Calculated properties

With MACE-MPA-0 (machine-learned potential), we obtain for Al5P4As in Cm a bulk modulus B of 95 GPa.

With PBEsol, we obtain for Cd2ZnS2Te in P3m1 a bulk modulus B of 57 GPa.

With PBEsol, we obtain for Ti4Rh4As3P in P-43m a bulk modulus B of 177 GPa.

Calculations on La3Sc3As2S in Cm with SevenNet-l3i5 (machine-learned potential) (remark: doubtful: the cells may differ in a second way, such as a distortion that only some of them made, so their differences needn't come from the stated change) yield a bulk modulus B of 54 GPa.